Simulation summary

Ac2OsGa in Pmmn | r²SCAN+rVV10 | net magnetic moment: 0.00 μB per atom
KIn3Cl4 in P21/m | r²SCAN+rVV10 | net magnetic moment: 0.00 μB per atom
YMg2 Laves phase | r²SCAN | net magnetic moment: 0.00 μB per atom
AcRh2Ge2 in I4/mmm | r²SCAN | net magnetic moment: 0.00 μB per atom